First-principles data

orthorhombic NaB₃H₈ (sodium octahydrotriborate) [#59]; r2SCAN+SOC; electronic band gap at the r2SCAN+SOC level: 5.32 eV
orthorhombic Cl2 S4 Sb1 Tl5 [#38]; r2SCAN+SOC; electronic band gap at the r2SCAN+SOC level: 1.42 eV
RuAsSe [P21/c]; r2SCAN+SOC; electronic band gap at the r2SCAN+SOC level: 0.72 eV
monoclinic Ag1 In1 Se3 Zn1 [#8]; r2SCAN+SOC; electronic band gap at the r2SCAN+SOC level: 0.41 eV
Bi2Ge3S6 [C2/m]; r2SCAN+SOC; electronic band gap at the r2SCAN+SOC level: 0.13 eV
triclinic C₉H₈Cl₃NO₂ [#2]; r2SCAN+SOC; electronic band gap at the r2SCAN+SOC level: 3.17 eV
triclinic C₁₂H₁₃Cl₃N₄O [#2]; r2SCAN+SOC; electronic band gap at the r2SCAN+SOC level: 1.86 eV
La4Cu4O4SeS3 [P4mm]; r2SCAN+SOC; electronic band gap at the r2SCAN+SOC level: 1.90 eV